## SnCSi6 in P-42m, -1% biaxial strain in the (001) plane
GFN1-xTB (tight binding) results
V/N: 20 Å3/atom

## ZrO2 in P42/nmc, +3.6% biaxial strain in the (001) plane
GGA-PBE results
strain perpendicular to the (001) plane: -1.216 %

## silver lanthanum tungsten selenide AgLaW2Se8 in I-4
PET-OMat-S (machine-learned potential) results
V/N: 28 Å3/atom

## SnGeTe2 in Pmn21, at 3 GPa
DFT-LDA results
electronic DOS g(E_F): 0.072 states/eV per atom